First-principles data

Ba₆RhPdAu (No. 163) by r2SCAN -> principal EFG component Vzz at the Pd site -1.54 ×10²¹ V/m², EFG asymmetry (Pd) 0.00, unsigned quadrupole coupling constant (QCC) of Pd 24.5 MHz, highest pure quadrupole resonance frequency of palladium 7.36 MHz
FeAgAl₂ (No. 123) by r2SCAN (remark: metallic, and in good metals electrons carry most of the heat) -> bulk modulus divided by modulus of rigidity 1.89, longitudinal sound velocity 5.63 km/s, shear wave velocity 3.14 km/s, average speed of sound 3.49 km/s, Debye temperature 431 K, glass limit of κ_lat 1.1 W/m·K
ZrTi₂Nb (No. 51) by r2SCAN -> width of the photon-energy range with hyperbolic dispersion 0.00 eV, average interband ε₂ between 800 and 2500 nm 59
Ba₆RhP₂I₃ (No. 12) by r²SCAN+rVV10 -> n-type DOS effective mass 1.8 m_0, effective density of states in the conduction band at room temperature 6.2e+19 per cm³, energy of the next conduction band above the lowest one 0.24 eV, hole eff. mass 6.4 m_0, hole density-of-states effective mass 8.9 m_0, 300 K effective density of valence-band states NV 6.7e+20 per cm³
FePa₂S₆ (No. 14) by r2SCAN -> mean Fe spin moment together with the spin it induces in its surroundings 4 μ_B
Ra2CdO2Cl2 (C2/m) by r²SCAN+rVV10 -> shortest Cd–O bond length 2.01 Å, shortest Ra–O bond length 2.61 Å, shortest Cd–Cl bond length 3.14 Å
Sr₃Co₄Sn₄ (No. 217) by r2SCAN -> cell volume per atom 23.2 Å³ per atom
Ca₂Ni₁₅Al₂ (No. 166) by r2SCAN -> mean Bader effective charge QB of Ca 1.36 e, mean Bader effective charge QB of Ni -0.40 e, mean Bader effective charge QB of Al 1.67 e